First-principles data

| formula | symmetry | system | method | remark | result |
|---|---|---|---|---|---|
| ordered Hf₀.₅Zr₀.₅SiO₄ | I-4m2, No. 119 | +2% (110) biaxial strain | MACE-MPA-0 (machine-learned potential) | - | volume 11 Å³/atom |
| BaSrHgAs2 | P3m1 | - | DFT (PBEsol) | without LO-TO splitting | top zone-centre optical mode 149 cm⁻¹ |
| Pd3Zn3Al2 | Pmm2 | - | DFT-LDA | - | calculated electronic band gap 0.0 eV |
| GaSb3N4 | P-43m | - | DFT-LDA | - | formation energy 0.6 eV per atom |
| CuBiSCl2 | Cmcm | +1% uniaxial strain along [100] | PBE+D3(BJ) | - | longest Bi bond length in the first coordination shell 3.127 Å; average transverse strain -0.371 % |
| ordered Cd₀.₂₅Zn₀.₇₅Te | P-43m, No. 215 | - | SevenNet-0 (machine-learned potential) | - | volume 31 Å³/atom |
| ordered Mg₀.₅Hg₀.₅S | P-4m2, No. 115 | - | DFT (PBE) | without LO-TO splitting | top zone-centre optical mode 331 cm⁻¹ |
| Pt2Ni3Cu5 | C2/m | +1.5% uniaxial strain along [100] | DFT (PBE) | - | volume 12 Å³/atom |
| GeSi₂N₄ | P2₁/m, No. 11 | -0.5% (100) biaxial strain | DFT (PBE) | - | longest N bond length in the first coordination shell 1.865 Å; out-of-plane strain normal to (100) 0.367 % |
| La₃MnBr₃ | Pm-3m, No. 221 | ferromagnetic order | DFT (PBEsol) | doubtful | net magnetization 0.2 μB/atom |
| PdNi₂ | Immm, No. 71 | treated as non-magnetic | DFT (PBEsol) | doubtful | mean density of states in a window of roughly ±0.4 eV centred on EF 2.085 states/eV per atom |
| PbGePAs | R3m, No. 160 | - | MACE-MPA-0+D3(BJ) (machine-learned potential) | - | volume 29 Å³/atom |
| InGaSe₃ | P6₃/mmc, No. 194 | - | DFT (PBEsol) | doubtful | c44 27.05 GPa; Poisson's ratio (Hill) 0.379; polycrystalline longitudinal sound velocity 3.863 km s⁻¹; speed of sound (shear waves, polycrystal) 1.704 km s⁻¹; elastic Debye temperature θD 197.0 K |
| HfSnSe₂S₂ | - | ultrathin sheet | DFT (PBE) | doubtful | E_vac − EF 6.0 eV |
| Cs₂AuBiI₆ | P4/mmm, No. 123 | - | MACE-MPA-0 (machine-learned potential) | - | volume 47 Å³/atom |
| La3Si2 | P4/mbm | - | DFT-LDA | - | mean density of states in a window of roughly ±0.2 eV centred on EF 1.125 states/eV per atom |